{"formula": "O14S2Si4Sn3Zr", "sg": "Pm, #6", "xc": "PW91", "remark": "doubtful: it includes the strain energy of another functional's geometry", "alloy formation enthalpy from the Cm parent compounds Zr2Si2SO7 and Sn2Si2SO7 [meV per atom]": -15.23}